[MACE-MPA-0 (machine-learned potential)] HfCo6Ge4Si2 (space group P-6m2), +1% biaxial strain in the (11-20) plane: E_strained − E_unstrained = 3.045 meV/atom, ⟨σ_∥⟩ (tension positive) = 3.704 GPa
[PBE] Ca3PbF8 (space group Pm-3m): C44 = 24.91 GPa, isotropic Poisson ratio (VRH) = 0.313, speed of sound (longitudinal, polycrystalline) = 5.153 km s⁻¹, polycrystalline transverse sound velocity = 2.687 km s⁻¹, Debye temperature from elastic constants = 363.0 K
[rigid-ion Morse (force field)] Ba2ZrSnO6 (space group P4/mmm) (remark: without LO-TO splitting): maximum zone-center phonon frequency (no LO-TO splitting) = 839 cm-1
[PET-MAD-S 1.6+D3(BJ) (machine-learned potential)] PHF2 (space group P212121), -1% biaxial strain in the (001) plane: mean atomic volume = 13 A^3/atom